Relaxed structures from a DFT study of interstitial Si near the interface of SiO2 on Si(001) (model 3)

They can include metastable forms and reference structures, such as a clean host or a free molecule. Learned potentials proposed many of the starting structures, and made any amorphous part.

A periodic cell (H6O69Si134), relaxed in r2SCAN:
209
Lattice="10.8886 0 0 0 10.8886 0 0.5359 0.1607 30.0152" pbc="T T T"
O 2.813 8.196 0.143
O 8.321 2.709 0.236
Si 4.398 4.108 0.628
Si 1.657 7.104 0.597
Si 3.933 9.318 0.617
Si 1.289 1.292 0.711
Si 7.455 7.386 0.748
Si 9.14 9.101 0.729
Si 7.25 1.567 0.764
Si 9.435 3.779 0.822
Si 2.817 5.412 1.841
Si 5.583 8.214 1.929
Si 2.836 0.042 1.961
Si 8.324 5.528 1.952
Si 0.088 8.212 1.957
Si 5.676 2.773 2.05
Si 8.302 10.846 2.084
Si 0.047 2.627 2.169
Si 4.226 6.768 3.242
Si 4.232 1.388 3.328
Si 1.487 4.095 3.322
Si 1.456 9.572 3.328
Si 6.987 4.174 3.381
Si 9.72 6.79 3.368
Si 6.838 9.575 3.4
Si 9.629 1.272 3.504
Si 2.857 8.159 4.604
Si 2.858 2.743 4.691
Si 8.294 2.75 4.735
Si 0.164 5.439 4.742
Si 5.556 5.472 4.705
Si 8.28 8.172 4.668
Si 5.535 0.047 4.768
Si 0.15 10.855 4.799
Si 1.545 6.824 6.05
Si 4.159 9.518 6.048
Si 1.504 1.38 6.091
Si 6.92 1.421 6.097
Si 4.211 4.101 6.075
Si 9.678 4.07 6.095
Si 6.928 6.83 6.06
Si 9.63 9.501 6.085
Si 5.564 2.751 7.448
Si 8.252 5.438 7.437
Si 2.86 5.464 7.439
Si 5.542 8.149 7.437
Si 0.153 8.194 7.429
Si 2.844 10.886 7.431
Si 8.329 10.923 7.448
Si 0.139 2.724 7.459
Si 9.758 6.713 8.728
Si 6.832 9.636 8.734
Si 4.2 1.376 8.781
Si 1.508 4.084 8.806
Si 6.917 4.085 8.843
Si 4.208 6.796 8.85
Si 1.486 9.557 8.828
Si 9.682 1.375 8.86
Si 9.146 9.02 9.35
Si 7.443 7.311 9.387
Si 0.201 0.06 10.249
Si 5.526 0.065 10.19
Si 2.873 2.73 10.164
Si 8.29 2.734 10.194
Si 5.525 5.388 10.242
Si 11.047 5.406 10.197
Si 2.84 8.187 10.174
Si 1.514 6.775 11.535
Si 4.182 9.583 11.54
Si 9.695 9.561 11.547
Si 1.565 1.399 11.561
Si 6.88 1.409 11.562
Si 4.201 4.042 11.579
Si 9.674 4.077 11.567
Si 6.898 6.737 11.597
Si 10.962 8.074 12.845
Si 5.577 8.225 12.83
Si 8.205 10.843 12.82
Si 11.065 2.717 12.893
Si 2.898 5.444 12.921
Si 8.33 5.44 12.947
Si 5.559 2.762 13.015
Si 2.863 10.928 12.977
Si 9.596 1.307 14.082
Si 1.429 9.432 14.14
Si 4.281 6.888 14.221
Si 1.553 4.065 14.269
Si 6.889 9.521 14.27
Si 4.212 1.401 14.417
Si 6.968 4.153 14.367
Si 9.662 6.791 14.351
Si 10.884 10.748 15.4
Si 2.812 8.171 15.536
Si 8.379 2.668 15.553
Si 11.092 5.395 15.632
Si 5.766 5.759 15.67
Si 8.267 8.198 15.66
Si 5.589 10.893 15.704
Si 3.049 2.973 15.783
O 1.067 0.889 16.097
Si 10.107 3.639 16.813
Si 4.219 4.631 16.888
Si 1.791 6.565 16.92
Si 4 9.625 16.906
Si 9.411 9.757 16.93
Si 7.271 1.144 16.952
Si 0.824 1.999 17.253
O 2.34 2.598 17.274
Si 6.916 7.133 17.269
O 3.015 5.61 17.449
O 8.355 10.905 17.466
H 3.094 10.562 17.629
O 6.751 1.993 18.248
O 5.014 4.007 18.165
H 9.704 3.999 18.184
O 1.085 7.214 18.236
O 9.996 8.992 18.26
Si 5.378 8.534 18.397
O 11.197 1.187 18.555
Si 6.311 3.404 18.905
O 7.555 4.454 18.92
O 9.563 6.431 18.962
Si 10.62 7.672 18.979
Si 7.985 6.021 19.141
O 5.988 9.816 19.251
O 4.772 7.509 19.538
Si 10.919 1.214 20.144
O 5.848 3.122 20.411
O 9.329 1.155 20.504
O 11.034 8.107 20.48
O 0.669 2.585 20.68
O 7.714 6.322 20.729
Si 5.653 10.393 20.735
O 4.67 0.784 20.772
O 0.702 10.755 20.761
O 3.257 2.949 21.029
Si 4.559 7.658 21.144
Si 4.72 2.333 21.251
O 1.587 4.952 21.405
Si 10.937 9.423 21.418
O 7.04 10.875 21.384
O 3.032 7.254 21.486
O 4.917 9.192 21.548
Si 8.597 0.24 21.638
Si 1.78 3.333 21.575
O 9.357 9.701 21.675
O 5.511 6.67 21.987
Si 7.008 6.102 22.178
Si 2.329 6.06 22.321
O 6.988 4.543 22.64
O 5.215 2.507 22.786
O 0.799 9.156 22.814
O 8.75 0.973 23.062
O 1.515 2.817 23.08
O 3.478 5.235 23.111
O 1.348 6.677 23.44
O 7.71 6.957 23.363
Si 6.209 3.492 23.611
H 1.97 3.23 23.822
Si 0.669 8.041 23.974
O 10.021 7.721 24.258
Si 8.094 1.203 24.512
O 7.214 2.561 24.466
O 5.343 4.36 24.669
Si 3.921 5.115 24.65
Si 8.58 7.204 24.704
O 7.188 10.794 24.916
O 2.748 4.201 25.308
O 4.041 6.571 25.326
O 1.351 8.579 25.317
O 9.321 1.419 25.541
O 8.711 5.799 25.516
O 7.959 8.356 25.669
O 5.441 8.821 25.717
H 2.826 10.573 25.828
Si 6.887 9.547 25.918
O 0.758 2.687 26.156
Si 4.547 7.654 26.422
Si 2.15 9.425 26.44
Si 2.037 3.562 26.612
Si 10.16 2.23 26.651
O 9.357 3.603 26.99
Si 8.969 5.181 26.992
O 3.259 8.398 27.067
O 3.121 2.608 27.332
O 5.294 4.144 27.416
O 6.934 10.173 27.419
O 5.407 6.825 27.527
O 1.637 4.781 27.585
O 1.114 9.971 27.56
O 5.379 1.438 27.727
O 10.187 6.027 27.681
O 7.607 5.353 27.838
O 10.365 1.196 27.888
Si 4.573 2.809 28.009
Si 6.023 5.436 28.099
Si 6.155 0.223 28.484
Si 0.58 5.528 28.549
Si 11.033 10.769 28.578
O 9.92 9.74 29.168
O 1.375 6.729 29.281
H 7.698 7.306 29.332
O 5.096 10.185 29.289
O 7.213 0.922 29.478
O 4.42 3.1 29.597
O 10.91 4.447 29.603
H 2.338 2.387 29.721
O 5.758 5.353 29.703
O 0.955 0.332 29.898

A periodic cell (H6O69Si134, charge +1, net moment 1 μB), relaxed in r2SCAN:
209
Lattice="10.8886 0 0 0 10.8886 0 0.5359 0.1607 30.0152" pbc="T T T"
O 2.827 8.185 0.14
O 8.338 2.7 0.228
Si 4.405 4.102 0.607
Si 1.668 7.095 0.579
Si 3.943 9.31 0.608
Si 1.292 1.275 0.695
Si 7.265 1.556 0.742
Si 7.459 7.369 0.743
Si 9.145 9.091 0.715
Si 9.45 3.77 0.811
Si 2.827 5.405 1.825
Si 8.335 5.514 1.946
Si 0.098 8.205 1.936
Si 5.589 8.202 1.923
Si 2.839 0.028 1.952
Si 5.689 2.761 2.021
Si 8.312 10.836 2.072
Si 0.058 2.612 2.159
Si 4.23 6.755 3.237
Si 4.248 1.379 3.297
Si 1.501 4.082 3.301
Si 9.728 6.792 3.35
Si 1.456 9.559 3.321
Si 6.995 4.148 3.366
Si 6.855 9.558 3.388
Si 9.644 1.255 3.496
Si 2.85 8.142 4.604
Si 5.544 0.032 4.74
Si 2.882 2.735 4.658
Si 8.307 2.729 4.732
Si 0.178 5.44 4.707
Si 5.566 5.447 4.686
Si 8.291 8.161 4.671
Si 0.153 10.838 4.801
Si 1.543 1.36 6.05
Si 6.95 6.786 6.039
Si 4.163 9.518 6.022
Si 6.914 1.4 6.086
Si 4.218 4.091 6.059
Si 9.685 4.09 6.059
Si 1.532 6.809 6.053
Si 9.657 9.469 6.106
Si 5.504 8.104 7.34
Si 5.571 2.747 7.44
Si 0.222 2.775 7.373
Si 8.311 5.433 7.421
Si 2.873 5.452 7.436
Si 0.152 8.127 7.44
Si 2.852 10.876 7.433
Si 8.285 10.905 7.416
Si 6.862 9.396 8.741
Si 4.203 1.387 8.767
Si 9.801 1.415 8.769
Si 1.537 4.083 8.82
Si 6.934 4.098 8.797
Si 4.222 6.795 8.835
Si 9.695 6.754 8.79
Si 1.503 9.504 8.796
Si 8.002 0.277 9.945
Si 5.52 0.055 10.148
Si 8.297 8.09 10.117
Si 2.886 2.719 10.181
Si 8.281 2.766 10.191
Si 5.604 5.446 10.187
Si 11.042 5.41 10.163
Si 2.856 8.173 10.177
Si 0.183 10.868 10.177
Si 1.534 1.356 11.54
Si 1.502 6.773 11.53
Si 9.598 9.515 11.475
Si 4.228 4.107 11.556
Si 9.689 4.091 11.58
Si 6.963 6.796 11.559
Si 4.196 9.577 11.551
Si 6.782 1.49 11.678
Si 10.956 8.08 12.828
Si 5.588 8.215 12.838
Si 8.19 10.858 12.838
Si 11.067 2.704 12.885
Si 2.896 5.463 12.912
Si 8.321 5.452 12.953
Si 2.85 10.922 12.975
Si 5.481 2.864 13.108
Si 9.589 1.324 14.087
Si 1.42 9.428 14.137
Si 4.275 6.895 14.227
Si 1.562 4.061 14.253
Si 6.877 9.525 14.287
Si 4.172 1.404 14.437
Si 6.97 4.191 14.407
Si 9.668 6.797 14.35
Si 10.88 10.752 15.399
Si 2.807 8.18 15.537
Si 8.373 2.68 15.562
Si 11.096 5.392 15.616
Si 5.757 5.786 15.694
Si 8.27 8.2 15.662
Si 5.574 10.904 15.708
Si 3.033 2.979 15.799
O 1.054 0.912 16.08
Si 10.104 3.651 16.814
Si 4.214 4.636 16.903
Si 1.785 6.569 16.915
Si 3.987 9.635 16.913
Si 9.407 9.766 16.934
Si 7.26 1.154 16.956
Si 0.807 2.002 17.258
O 2.32 2.61 17.282
Si 6.915 7.153 17.282
O 3.006 5.615 17.449
O 8.344 10.911 17.455
H 3.073 10.573 17.622
O 6.744 2.002 18.246
O 5.006 4.01 18.174
H 9.697 4.029 18.178
O 1.07 7.224 18.218
O 9.989 9.002 18.259
Si 5.374 8.552 18.407
O 11.175 1.173 18.542
Si 6.307 3.411 18.915
O 7.549 4.463 18.911
O 9.557 6.439 18.955
Si 10.614 7.68 18.98
Si 7.983 6.026 19.149
O 5.98 9.836 19.25
O 4.774 7.516 19.537
Si 10.916 1.215 20.139
O 5.85 3.125 20.418
O 9.328 1.16 20.504
O 11.037 8.114 20.475
O 0.676 2.591 20.645
O 7.715 6.322 20.732
Si 5.651 10.401 20.744
O 4.667 0.79 20.779
O 0.704 10.759 20.755
O 3.258 2.957 21.022
Si 4.559 7.66 21.147
Si 4.717 2.338 21.258
O 1.585 4.956 21.393
Si 10.94 9.428 21.419
O 7.042 10.878 21.385
O 3.032 7.255 21.479
O 4.919 9.194 21.548
Si 8.599 0.244 21.642
Si 1.776 3.336 21.559
O 9.361 9.705 21.674
O 5.512 6.669 21.984
Si 7.008 6.1 22.183
Si 2.328 6.06 22.314
O 6.989 4.541 22.641
O 5.21 2.511 22.793
O 0.806 9.159 22.811
O 8.752 0.977 23.064
O 1.495 2.81 23.057
O 3.477 5.233 23.101
O 1.349 6.676 23.434
O 7.71 6.956 23.364
Si 6.209 3.493 23.614
H 1.95 3.21 23.806
Si 0.673 8.041 23.969
O 10.024 7.724 24.253
Si 8.091 1.202 24.512
O 7.211 2.56 24.471
Si 3.918 5.112 24.641
O 5.345 4.368 24.669
Si 8.587 7.202 24.701
O 7.186 10.789 24.91
O 2.748 4.189 25.295
O 4.027 6.566 25.324
O 1.355 8.576 25.315
O 9.314 1.411 25.55
O 8.724 5.796 25.513
O 7.963 8.35 25.669
O 5.442 8.812 25.703
H 2.828 10.577 25.826
Si 6.887 9.538 25.906
O 0.76 2.675 26.148
Si 4.545 7.651 26.411
Si 2.155 9.424 26.433
Si 10.162 2.224 26.647
Si 2.039 3.551 26.596
O 9.366 3.599 26.995
Si 8.974 5.177 26.986
O 3.265 8.401 27.066
O 3.122 2.6 27.324
O 5.297 4.138 27.411
O 6.932 10.16 27.411
O 5.407 6.821 27.518
O 1.64 4.77 27.573
O 1.121 9.964 27.562
O 5.385 1.433 27.725
O 10.186 6.021 27.69
O 7.611 5.349 27.833
O 10.371 1.195 27.892
Si 4.574 2.804 27.996
Si 6.025 5.434 28.083
Si 6.162 0.216 28.47
Si 0.589 5.52 28.536
Si 11.034 10.761 28.569
O 9.918 9.731 29.159
O 1.388 6.722 29.268
H 7.701 7.29 29.328
O 5.107 10.187 29.294
O 7.231 0.909 29.463
O 4.417 3.094 29.588
O 10.936 4.444 29.61
H 2.344 2.364 29.702
O 5.762 5.351 29.693
O 0.946 0.313 29.905

A periodic cell (H6O69Si134), relaxed in r2SCAN:
209
Lattice="10.8886 0 0 0 10.8886 0 0.5359 0.1607 30.0152" pbc="T T T"
O 2.802 8.19 0.13
O 8.312 2.703 0.22
Si 4.385 4.104 0.614
Si 1.645 7.099 0.58
Si 3.921 9.313 0.604
Si 1.276 1.282 0.698
Si 7.239 1.563 0.749
Si 7.438 7.377 0.739
Si 9.127 9.095 0.717
Si 9.427 3.773 0.805
Si 2.803 5.408 1.824
Si 2.821 0.032 1.949
Si 8.313 5.518 1.933
Si 0.077 8.204 1.941
Si 5.566 8.208 1.919
Si 5.665 2.77 2.033
Si 8.288 10.841 2.07
Si 10.924 2.619 2.154
Si 4.206 6.761 3.233
Si 4.218 1.384 3.308
Si 1.48 4.085 3.303
Si 9.701 6.786 3.349
Si 1.441 9.563 3.32
Si 6.977 4.167 3.369
Si 6.83 9.565 3.387
Si 9.62 1.261 3.491
Si 2.839 8.152 4.609
Si 5.521 0.039 4.746
Si 2.847 2.734 4.675
Si 8.281 2.735 4.727
Si 0.149 5.432 4.712
Si 5.544 5.467 4.688
Si 8.268 8.162 4.664
Si 0.133 10.842 4.791
Si 4.21 4.09 6.05
Si 1.509 6.812 6.038
Si 6.908 6.822 6.046
Si 4.155 9.517 6.04
Si 1.493 1.365 6.071
Si 6.902 1.402 6.085
Si 9.671 4.067 6.067
Si 9.616 9.49 6.084
Si 11.009 2.7 7.438
Si 5.565 2.761 7.447
Si 8.268 5.427 7.372
Si 2.861 5.459 7.407
Si 0.143 8.164 7.412
Si 5.534 8.179 7.406
Si 2.83 10.884 7.432
Si 8.277 10.905 7.409
Si 9.639 6.766 8.713
Si 9.644 1.335 8.805
Si 4.194 1.379 8.769
Si 1.557 4.019 8.751
Si 6.952 4.108 8.815
Si 4.193 6.821 8.798
Si 1.472 9.529 8.807
Si 6.837 9.613 8.751
Si 0.278 5.398 10.139
Si 5.55 5.45 10.143
Si 8.242 8.28 10.085
Si 5.515 0.061 10.153
Si 2.881 2.71 10.171
Si 8.272 2.684 10.161
Si 2.849 8.192 10.171
Si 11.014 10.886 10.176
Si 9.079 6.191 10.943
Si 1.521 1.347 11.524
Si 6.865 1.388 11.549
Si 9.66 3.984 11.526
Si 4.238 4.084 11.541
Si 1.558 6.77 11.542
Si 6.862 6.816 11.512
Si 9.614 9.529 11.503
Si 4.172 9.606 11.529
Si 10.911 8.031 12.798
Si 5.554 8.268 12.845
Si 8.215 10.866 12.826
Si 11.101 2.697 12.898
Si 2.941 5.455 12.92
Si 5.553 2.763 12.983
Si 2.827 10.912 12.965
Si 8.314 5.45 13.065
Si 9.602 1.323 14.091
Si 1.394 9.396 14.115
Si 4.289 6.901 14.236
Si 1.581 4.074 14.259
Si 6.904 9.538 14.278
Si 4.195 1.405 14.388
Si 6.926 4.118 14.412
Si 9.681 6.801 14.422
Si 10.887 10.741 15.396
Si 2.801 8.179 15.532
Si 8.389 2.669 15.571
Si 11.123 5.389 15.647
Si 5.765 5.773 15.684
Si 8.268 8.213 15.684
Si 5.587 10.91 15.691
Si 3.062 2.979 15.779
O 1.084 0.871 16.093
Si 10.126 3.634 16.818
Si 4.222 4.639 16.901
Si 1.808 6.567 16.931
Si 4 9.635 16.891
Si 9.41 9.773 16.944
Si 7.271 1.147 16.959
Si 0.837 1.985 17.245
O 2.349 2.592 17.265
Si 6.918 7.137 17.28
O 3.027 5.615 17.48
O 8.352 10.915 17.489
H 3.101 10.567 17.629
O 5.022 4.016 18.174
H 9.738 3.996 18.195
O 1.088 7.222 18.238
O 6.749 1.996 18.252
O 10.002 9.004 18.269
Si 5.37 8.54 18.389
O 11.21 1.175 18.549
Si 6.318 3.409 18.91
O 7.567 4.454 18.923
O 9.567 6.438 18.963
Si 10.624 7.679 18.981
Si 7.991 6.022 19.143
O 5.981 9.821 19.243
O 4.755 7.519 19.53
Si 10.925 1.213 20.136
O 5.854 3.125 20.416
O 9.334 1.156 20.494
O 11.037 8.11 20.485
O 0.672 2.588 20.664
O 7.718 6.322 20.731
Si 5.652 10.396 20.728
O 4.669 0.787 20.77
O 0.706 10.758 20.766
O 3.259 2.954 21.021
Si 4.553 7.664 21.137
Si 4.72 2.336 21.248
O 1.587 4.956 21.391
Si 10.938 9.426 21.421
O 7.042 10.877 21.372
O 3.026 7.264 21.485
O 4.92 9.195 21.545
Si 8.598 0.245 21.629
Si 1.779 3.337 21.562
O 9.359 9.706 21.676
O 5.505 6.668 21.972
Si 7.001 6.104 22.174
Si 2.325 6.064 22.312
O 6.982 4.546 22.641
O 5.208 2.509 22.786
O 0.795 9.158 22.82
O 8.741 0.985 23.051
O 1.507 2.822 23.066
O 3.474 5.238 23.101
O 1.34 6.673 23.432
O 7.694 6.963 23.361
Si 6.202 3.494 23.61
H 1.957 3.239 23.809
Si 0.662 8.034 23.971
O 10.013 7.713 24.25
Si 8.085 1.203 24.502
O 7.206 2.563 24.467
Si 3.912 5.115 24.641
O 5.335 4.364 24.666
Si 8.57 7.203 24.698
O 7.18 10.791 24.9
O 2.737 4.199 25.293
O 4.025 6.57 25.322
O 1.34 8.562 25.321
O 9.311 1.411 25.535
O 8.697 5.796 25.507
O 7.955 8.357 25.665
O 5.436 8.815 25.7
H 2.804 10.572 25.816
Si 6.879 9.546 25.905
O 0.747 2.683 26.142
Si 4.539 7.654 26.412
Si 2.138 9.42 26.434
Si 10.151 2.225 26.64
Si 2.026 3.558 26.595
O 9.348 3.598 26.979
Si 8.957 5.175 26.981
O 3.258 8.404 27.061
O 3.11 2.605 27.316
O 5.281 4.142 27.406
O 6.921 10.173 27.405
O 5.401 6.823 27.515
O 1.626 4.777 27.569
O 1.105 9.964 27.558
O 5.365 1.436 27.717
O 10.174 6.022 27.67
O 7.596 5.345 27.829
O 10.358 1.193 27.879
Si 4.559 2.807 27.996
Si 6.012 5.433 28.088
Si 6.142 0.221 28.471
Si 0.57 5.523 28.533
Si 11.018 10.762 28.57
O 9.902 9.734 29.155
O 1.364 6.726 29.264
H 7.683 7.305 29.321
O 5.084 10.183 29.278
O 7.202 0.918 29.463
O 4.402 3.098 29.584
O 10.904 4.44 29.588
H 2.327 2.369 29.702
O 5.746 5.35 29.692
O 0.934 0.321 29.896

A periodic cell (H6O69Si134, charge -1, net moment 1 μB), relaxed in r2SCAN:
209
Lattice="10.8886 0 0 0 10.8886 0 0.5359 0.1607 30.0152" pbc="T T T"
O 2.807 8.225 0.13
O 8.317 2.738 0.224
Si 4.384 4.137 0.627
Si 1.649 7.136 0.589
Si 3.927 9.345 0.616
Si 1.279 1.318 0.704
Si 7.437 7.415 0.748
Si 9.125 9.134 0.723
Si 7.245 1.598 0.757
Si 9.427 3.81 0.821
Si 2.807 5.445 1.837
Si 8.315 5.559 1.949
Si 5.57 8.244 1.935
Si 0.077 8.253 1.937
Si 2.828 0.073 1.952
Si 5.671 2.808 2.039
Si 8.294 10.881 2.082
Si 10.926 2.652 2.164
Si 4.225 1.424 3.313
Si 1.48 4.123 3.314
Si 4.213 6.796 3.253
Si 1.438 9.607 3.317
Si 6.975 4.206 3.383
Si 9.706 6.843 3.351
Si 6.836 9.604 3.397
Si 9.621 1.306 3.511
Si 2.831 8.194 4.603
Si 5.529 0.083 4.748
Si 2.858 2.777 4.683
Si 8.284 2.787 4.748
Si 0.156 5.495 4.707
Si 5.555 5.507 4.717
Si 8.274 8.207 4.682
Si 0.139 10.884 4.802
Si 4.148 9.559 6.016
Si 1.497 1.419 6.074
Si 6.913 1.431 6.1
Si 4.21 4.13 6.078
Si 9.665 4.163 6.064
Si 1.522 6.853 6.054
Si 6.916 6.872 6.079
Si 9.623 9.536 6.103
Si 8.29 0.059 7.442
Si 0.134 2.809 7.396
Si 2.867 5.499 7.449
Si 8.286 5.499 7.439
Si 0.134 8.184 7.422
Si 5.515 8.24 7.391
Si 2.845 10.926 7.417
Si 5.568 2.785 7.459
Si 4.204 1.398 8.784
Si 9.688 1.448 8.762
Si 1.508 4.108 8.796
Si 6.943 4.133 8.829
Si 4.24 6.847 8.819
Si 9.704 6.814 8.798
Si 1.514 9.531 8.774
Si 6.873 9.595 8.764
Si 8.237 8.158 10.037
Si 0.243 0.112 10.062
Si 5.539 0.07 10.161
Si 8.293 2.742 10.183
Si 2.88 2.759 10.166
Si 11.028 5.428 10.163
Si 5.611 5.502 10.199
Si 2.857 8.196 10.174
Si 9.069 10.272 10.728
Si 1.55 1.381 11.538
Si 4.242 4.119 11.539
Si 1.55 6.734 11.505
Si 4.19 9.599 11.53
Si 6.834 1.458 11.562
Si 9.672 4.089 11.551
Si 7.023 6.869 11.605
Si 8.996 8.58 12.412
Si 5.561 8.237 12.843
Si 8.122 10.887 12.836
Si 11.057 2.709 12.862
Si 2.912 5.438 12.912
Si 5.518 2.809 12.995
Si 8.35 5.435 12.965
Si 11.083 7.89 12.966
Si 2.852 10.913 12.963
Si 9.619 1.272 14.053
Si 1.453 9.395 14.149
Si 4.282 6.881 14.229
Si 1.557 4.037 14.254
Si 6.862 9.523 14.304
Si 4.198 1.402 14.395
Si 6.972 4.133 14.359
Si 9.717 6.67 14.458
Si 10.876 10.696 15.375
Si 8.37 2.607 15.527
Si 2.814 8.141 15.567
Si 8.275 8.157 15.634
Si 11.104 5.272 15.718
Si 5.773 5.738 15.666
Si 5.526 10.89 15.733
Si 3.045 2.952 15.761
O 1.083 0.804 16.097
Si 10.095 3.512 16.846
Si 7.255 1.105 16.945
Si 4.228 4.599 16.878
Si 1.801 6.51 16.943
Si 3.959 9.614 16.95
Si 9.399 9.716 16.909
Si 0.842 1.914 17.248
O 2.338 2.556 17.25
Si 6.91 7.129 17.261
O 3.047 5.582 17.481
O 8.338 10.857 17.454
H 3.029 10.479 17.73
O 5.026 3.95 18.146
H 9.678 3.851 18.222
O 10.012 8.968 18.245
O 6.801 1.969 18.263
O 1.098 7.173 18.261
Si 5.377 8.522 18.395
O 0.385 1.105 18.578
Si 6.329 3.379 18.894
O 7.555 4.45 18.924
O 9.564 6.409 18.962
Si 10.623 7.648 18.971
Si 7.978 6.019 19.126
O 6.004 9.793 19.267
O 4.768 7.501 19.549
Si 10.946 1.175 20.149
O 5.86 3.109 20.406
O 9.349 1.117 20.489
O 11.022 8.089 20.482
O 0.673 2.558 20.689
O 7.71 6.326 20.722
Si 5.662 10.378 20.739
O 4.681 0.771 20.78
O 0.718 10.731 20.81
O 3.265 2.935 21.021
Si 4.556 7.654 21.147
Si 4.732 2.324 21.242
O 1.593 4.933 21.402
Si 10.937 9.393 21.432
O 7.048 10.863 21.396
O 3.028 7.25 21.498
Si 8.608 0.225 21.633
Si 1.789 3.313 21.569
O 4.918 9.185 21.563
O 9.361 9.682 21.702
O 5.505 6.664 21.995
Si 7.007 6.105 22.167
Si 2.332 6.043 22.318
O 6.994 4.546 22.636
O 5.218 2.51 22.782
O 0.8 9.116 22.828
O 8.762 0.983 23.047
O 1.535 2.804 23.081
O 3.487 5.222 23.103
O 7.703 6.962 23.358
O 1.35 6.64 23.45
Si 6.213 3.496 23.602
H 1.99 3.231 23.814
Si 0.669 8.002 23.985
O 10.022 7.683 24.27
Si 8.106 1.212 24.496
O 7.222 2.567 24.456
Si 3.932 5.121 24.643
O 5.35 4.361 24.666
Si 8.567 7.2 24.703
O 7.202 10.802 24.903
O 2.754 4.221 25.309
O 4.053 6.584 25.308
O 1.344 8.541 25.333
O 9.333 1.432 25.525
O 8.675 5.796 25.52
O 7.961 8.367 25.663
O 5.446 8.838 25.702
H 2.802 10.559 25.798
Si 6.892 9.562 25.91
O 0.76 2.711 26.147
Si 4.557 7.666 26.406
Si 2.142 9.415 26.434
Si 10.165 2.243 26.64
Si 2.039 3.582 26.609
O 9.353 3.609 26.983
Si 8.963 5.186 26.994
O 3.27 8.405 27.058
O 3.122 2.624 27.324
O 5.295 4.161 27.411
O 6.932 10.195 27.407
O 5.426 6.839 27.503
O 1.64 4.798 27.585
O 1.114 9.972 27.555
O 5.376 1.456 27.723
O 10.189 6.037 27.658
O 10.374 1.206 27.87
O 7.612 5.353 27.857
Si 4.571 2.829 28.008
Si 6.024 5.451 28.098
Si 6.156 0.244 28.48
Si 0.578 5.55 28.543
Si 11.033 10.779 28.571
O 9.909 9.764 29.155
O 1.371 6.757 29.265
H 7.677 7.345 29.329
O 5.1 10.204 29.283
O 7.217 0.949 29.464
O 4.41 3.127 29.591
O 10.9 4.476 29.596
H 2.318 2.414 29.708
O 5.74 5.382 29.695
O 0.957 0.35 29.884
